Computed values

compound; system; method; remark; mean length of the stretching bonds [Å]
α-cristobalite SiO₂(101) surface with 4.9 single silanol groups per nm²; band of the symmetric In-C stretch of CH3 bonded to In (one mode per cell) at the reacting site after the step Hf-O-H* + InMe3 → Hf-O-InMe2* + CH4 (earlier: HfCl4 binds at O-H and loses Cl as HCl, then H2O replaces the grafted group's Cl with OH, releasing HCl (three times)), 1.6 nm² per periodic cell; rev-vdW-DF2; the product may have lower forms; 2.151